Within DFT (PBEsol), the band of the bend of SnH bonded to three Si (2 modes per cell) at the reacting site before the step Cl* + H* → HCl(g) (at neighbouring atoms of two dimers in one row (Si-Cl and Sn-H)) on otherwise unpassivated Si(001)-2×1 surface (2.4 nm² per periodic cell) is found to have a harmonic wavenumber (intensity-weighted mean) of 438 cm-1.
Within ωB97X-D3(BJ), gaseous CoH2F (name: fluorodihydridocobalt) (remark: a ground state's spin is unsure; a species has a lower, rearranged form) is found to have a harmonic wavenumber (mode 1 of 6 in ascending order) of 560 cm-1, a harmonic wavenumber (mode 2 of 6 in ascending order) of 576 cm-1, a harmonic wavenumber (mode 3 of 6 in ascending order) of 662 cm-1, a harmonic wavenumber (mode 4 of 6 in ascending order) of 732 cm-1, a harmonic wavenumber (mode 5 of 6 in ascending order) of 2188 cm-1 and a harmonic wavenumber (mode 6 of 6 in ascending order) of 2222 cm-1.